r²SCAN gives CuCrZrS4 (Imma) an electron effective mass of 0.31 m_e.

r²SCAN+U gives MgNiMoO(PO4)2 (Pnma) an electron effective mass of 14.00 m_e.

r²SCAN+rVV10 gives Rb2Cd2Te2S (C2/m) an electron effective mass of 0.28 m_e.

r²SCAN+rVV10 predicts that C38H30S2 (P-1) has an electron effective mass of 12.00 m_e.

r²SCAN+rVV10 predicts that CsAg2BiS3 (P21/c) has an electron effective mass of 0.28 m_e.

r²SCAN gives Nd4PdO7 (P-1) an electron effective mass of 1.30 m_e.

r²SCAN+rVV10 predicts that Cs5OBrCl2 (Immm) has an electron effective mass of 0.44 m_e.

r²SCAN+rVV10 gives KNbOBr2Cl2 (C2) an electron effective mass of 2.50 m_e.

r²SCAN+rVV10 predicts that C14H22N8O12 (P-1) has an electron effective mass of 8.40 m_e.

r²SCAN+rVV10 gives CsYMnTe3 (Cmcm) an electron effective mass of 1.80 m_e.

r²SCAN predicts that Pm2GaSbO7 (Imma) has an electron effective mass of 0.37 m_e.

r²SCAN+U gives HgZnNiF6 (P-31c) an electron effective mass of 0.49 m_e.

r²SCAN+rVV10 gives Cs3KAu2Sb2 (Pm) an electron effective mass of 0.54 m_e.

r²SCAN gives Rb2ScSi4O10F (P21/m) an electron effective mass of 0.52 m_e.

r²SCAN+rVV10 gives Pb2NpS4 (Pbam) an electron effective mass of 4.90 m_e.

r²SCAN+rVV10 gives C12H14O6 (C2221) an electron effective mass of 12.00 m_e.

r²SCAN gives Cs3SbF6 (R3) an electron effective mass of 1.90 m_e.

r²SCAN+rVV10 predicts that Cs2NaAsBr6 (Fm-3m) has an electron effective mass of 0.44 m_e.

r²SCAN predicts that PbZn(SeO4)2 (R-3) has an electron effective mass of 0.64 m_e.

r²SCAN predicts that Li2MgCdCl6 (R3) has an electron effective mass of 0.60 m_e.

r²SCAN+rVV10 gives CsTaSiS5 (P-1) an electron effective mass of 0.53 m_e.

r²SCAN+rVV10 gives C18H48Ge4Si (R3) an electron effective mass of 0.91 m_e.

r²SCAN+rVV10 gives C11H6F5NO2 (P-1) an electron effective mass of 2.00 m_e.

r²SCAN+rVV10 gives CsYHgSe3 (Cmcm) an electron effective mass of 0.30 m_e.

r²SCAN gives Tl3AcAs2O6 (P-3m1) an electron effective mass of 2.40 m_e.

r²SCAN predicts that Sc2O(TeO3)2 (C2/c) has an electron effective mass of 2.10 m_e.

r²SCAN+rVV10 predicts that Na2Ga2Te3Se (C2) has an electron effective mass of 0.25 m_e.

r²SCAN gives CsNa2CrH6 (Pnnm) an electron effective mass of 0.77 m_e.

r²SCAN+U gives TlBa2FeO5 (Cmc21) an electron effective mass of 0.49 m_e.

r²SCAN+rVV10 gives SrIn2UCl8 (Pmmm) an electron effective mass of 9.50 m_e.

r²SCAN+U+rVV10 predicts that MnI2 (P-3m1) has an electron effective mass of 1.20 m_e.

r²SCAN predicts that LaScO3 (lanthanum scandium oxide) (R-3c) has an electron effective mass of 2.30 m_e.